First-principles data

rMS-RPBEl predicts that Al substituting for Si in HfTa2WSi2 (Fmm2) (1 in 12) has a density of states within about 0.4 eV of the Fermi level of 0.596 states/eV per atom.
LDA predicts that neutral B at an interstitial site in CrNi3S4 (P-43m) (32-atom supercell) has a density of states within about 0.4 eV of the Fermi level of 0.684 states/eV per atom, a net spin moment of the cell of 0.000 μB and a largest spin moment on one atom of 0.000 μB.
optPBE-vdW gives Sn3GeSi10 (Cm) a density of states within about 0.4 eV of the Fermi level of 0.094 states/eV per atom.
PBEsol gives neutral antisite Ag on the Ga sublattice in SrAg2GaSn (Imm2) (25-atom supercell) a density of states within about 0.4 eV of the Fermi level of 0.431 states/eV per atom.
r2SCAN+rVV10 gives Sn3ReSe8 (Cm) a density of states within about 0.4 eV of the Fermi level of 0.309 states/eV per atom.
GFN1-xTB (tight binding) gives Ge5Si2C (Cmm2) a density of states within about 0.4 eV of the Fermi level of 0.250 states/eV per atom.
HSE06 predicts that neutral C at an interstitial site in Ca2PtNi3 (R-3m) (24-atom supercell) has a density of states within about 0.4 eV of the Fermi level of 0.455 states/eV per atom.
HSE03 gives Br incorporated on the O sublattice (site 2 of 6) in Sc3ZrO6 (P2_1/m) (on 1 of 24 sublattice sites) a density of states within about 0.4 eV of the Fermi level of 0.076 states/eV per atom.
PBEsol predicts that Ni incorporated on the Ge sublattice in WGe2 (I4/mmm) (x_Ni = 5.56%) has a density of states within about 0.4 eV of the Fermi level of 0.371 states/eV per atom.
PBEsol gives Co incorporated on the Ni sublattice in Ca3PtPd2Ni6 (C2/m) (on 1 of 18 sublattice sites) (remark: doubtful: it relaxed to a cell whose proportions differ from the given one's by over 8%) a density of states within about 0.4 eV of the Fermi level of 0.994 states/eV per atom, a spin polarisation near the Fermi level of -20.47 %, a net spin moment of the cell of 5.845 μB and a largest spin moment on one atom of 1.493 μB.
HSEsol predicts that CaPd12 (P6/mmm) has a density of states within about 0.4 eV of the Fermi level of 0.844 states/eV per atom.
BLYP gives CaLaPdCu (F-43m) a density of states within about 0.4 eV of the Fermi level of 0.664 states/eV per atom.
r2SCAN predicts that a neutral Y-on-Al antisite in Y3Ag2Al (P-3m1) (36-atom cell) has a density of states within about 0.4 eV of the Fermi level of 0.816 states/eV per atom.
optB88-vdW predicts that CrB-type HfPt has a density of states within about 0.4 eV of the Fermi level of 0.488 states/eV per atom.
HSE06 predicts that Ni incorporated on the Pd sublattice in MnP-type PdSi (Pnma) (on 1 of 16 sublattice sites) has a density of states within about 0.4 eV of the Fermi level of 0.226 states/eV per atom.
HSE06 predicts that C substituting for O (3-fold site) in PdAgO3 (Cmmm) (1 in 18) has a density of states within about 0.4 eV of the Fermi level of 0.212 states/eV per atom.
SOGGA gives Pd2Ag5 (C2/m) a density of states within about 0.4 eV of the Fermi level of 0.286 states/eV per atom.
LDA gives MoVS2Se2 (P-6m2) a density of states within about 0.4 eV of the Fermi level of 0.512 states/eV per atom, a spin polarisation near the Fermi level of -6.01 % and a largest spin moment on one atom of 0.423 μB.
HSE06 gives a neutral Pt-site vacancy (next to 8 Ni and 4 Pt) in NiPt (C2/m) (32-atom supercell) (remark: doubtful: the run may have ended in a false, metastable or unconverged electronic or spin state) a density of states within about 0.4 eV of the Fermi level of 0.346 states/eV per atom, a spin polarisation near the Fermi level of -23.18 %, a net spin moment of the cell of 20.04 μB and a largest spin moment on one atom of 1.380 μB.
r2SCAN+rVV10 predicts that Zr incorporated on the Hf sublattice in HfMn2Ga5 (C2/m) (on 1 of 4 sublattice sites) has a density of states within about 0.4 eV of the Fermi level of 0.342 states/eV per atom, a spin polarisation near the Fermi level of -15.24 %, a net spin moment of the cell of 24.01 μB and a largest spin moment on one atom of 3.283 μB.
r2SCAN predicts that Mo incorporated on the In sublattice in PdIn (Pm-3m) (on 1 of 16 sublattice sites) has a density of states within about 0.4 eV of the Fermi level of 0.340 states/eV per atom, a spin polarisation near the Fermi level of -6.09 %, a net spin moment of the cell of 3.676 μB and a largest spin moment on one atom of 2.711 μB.
LDA predicts that Ag substituting for Pd in Nb2Mn3Pd (P63/mmc) (1 in 6) (remark: doubtful: the average over energy may be far from the value at the Fermi level itself, and can even change the other way) has a density of states within about 0.4 eV of the Fermi level of 1.010 states/eV per atom.
HSE06 gives a neutral Si-on-Ni antisite in Ti3Ni3Ge2Si (P-62m) (27-atom cell) a density of states within about 0.4 eV of the Fermi level of 0.428 states/eV per atom.
PBEsol predicts that a neutral Ni vacancy (site 1 of 4) in Ni9Al2Ge (P4/mmm) (48-atom cell) has a density of states within about 0.4 eV of the Fermi level of 0.940 states/eV per atom, a spin polarisation near the Fermi level of -16.94 %, a net spin moment of the cell of 5.366 μB and a largest spin moment on one atom of 0.222 μB.
vdW-DF3-opt1 gives TaRu5 (C2/c) a density of states within about 0.4 eV of the Fermi level of 1.000 states/eV per atom.
BEEF-vdW predicts that Mg incorporated on the Mn sublattice in MnZnGa2 (P4/mmm) (on 1 of 8 sublattice sites) has a density of states within about 0.4 eV of the Fermi level of 0.323 states/eV per atom, a spin polarisation near the Fermi level of -0.25 %, a net spin moment of the cell of 3.719 μB and a largest spin moment on one atom of 3.101 μB.
HSEsol gives Br incorporated on the O sublattice (site 5 of 5) in BaIrO3 (C2/c) (on 1 of 18 sublattice sites) a density of states within about 0.4 eV of the Fermi level of 0.367 states/eV per atom.
HSE06 gives Cd incorporated on the Al sublattice in Zn2AlTe4 (P-42m) (on 1 of 4 sublattice sites) a density of states within about 0.4 eV of the Fermi level of 0.530 states/eV per atom.
HISS gives Mg3Rh3Bi (R-3m) a density of states within about 0.4 eV of the Fermi level of 0.340 states/eV per atom.
r2SCAN+rVV10 gives Mo substituting for Al (6-fold site) in δ-Al3Ni2 (P-3m1) (1 in 18) a density of states within about 0.4 eV of the Fermi level of 0.343 states/eV per atom.
N12 predicts that La2NbIr4Ge3 (P-4m2) has a density of states within about 0.4 eV of the Fermi level of 0.658 states/eV per atom.
BEEF-vdW predicts that neutral antisite In on the Au sublattice (site 1 of 5) in Au12CuIn3 (P4/mmm) (32-atom supercell) (remark: doubtful) has a density of states within about 0.4 eV of the Fermi level of 0.342 states/eV per atom.